## missing W atom next to an adsorbed H atom in unsupported monolayer 2H-WSe2
HSE06 results
remark: not checked against measurements
formation energy when neutral (from H2 gas and bcc W): 5.77 eV